Formula, Space group, Case, Theory, Computed direct band gap [eV]
antifluorite dipotassium monosulfide, -, -, PBEsol+D3(BJ), 2.781
BaFCl, P4/nmm, with the lattice vectors of SrFCl, DFT (LDA), 4.531
zinc silicon nitride, R-3m, "(0001) biaxial strain, ε = +1.6%", DFT-PBE, 2.502
Cd2SSe, P-6m2, -, DFT-HSE06, 0.720